DFT results

Mg2CdCuZn4O8 [Pm] by SevenNet-0 (machine-learned potential) -> G$_{VRH}$ 32.19 GPa, modulus of elasticity (Hill average) 88.69 GPa, largest normal-mode wavenumber at the simulation cell's Brillouin-zone center 533.2 cm^-1, alloy formation enthalpy from the Pm parent compounds MgCdZn$_2$O$_4$ and MgCuZn$_2$O$_4$ -3.660 meV/atom, ν$_H$ 0.378, longitudinal acoustic velocity (polycrystalline average) 5.730 km/s
AlSc$_2$InO$_6$ [Cm] by MACE-MPA-0 (machine-learned potential) -> G$_{VRH}$ 47.75 GPa, modulus of elasticity (Hill average) 127.4 GPa, largest normal-mode wavenumber at the simulation cell's Brillouin-zone center 691.5 cm^-1, ν$_H$ 0.334, longitudinal acoustic velocity (polycrystalline average) 6.697 km/s, transverse acoustic velocity v$_T$ in polycrystalline form 3.345 km/s
Ta$_2$RbKO$_6$ [C2/m] by SevenNet-l3i5 (machine-learned potential) -> G$_{VRH}$ 26.53 GPa, modulus of elasticity (Hill average) 70.07 GPa, largest normal-mode wavenumber at the simulation cell's Brillouin-zone center 851.1 cm^-1, alloy formation enthalpy from the C2/m parent compounds RbTaO$_3$ and KTaO$_3$ -1.705 meV/atom, ν$_H$ 0.321, longitudinal acoustic velocity (polycrystalline average) 4.175 km/s
ordered Hf$_{0.5}$Ti$_{0.5}$Ge [Amm2] by PET-OMat-S (machine-learned potential) -> G$_{VRH}$ 44.13 GPa, modulus of elasticity (Hill average) 117.5 GPa